Computed values

ZnMn2GaO6 (P1), at 300 K by r²SCAN+U → frequency ω at which the normalized cumulative κ_L reaches 50% 67 cm⁻¹, frequency ω at which the normalized cumulative κ_L reaches 90% 183 cm⁻¹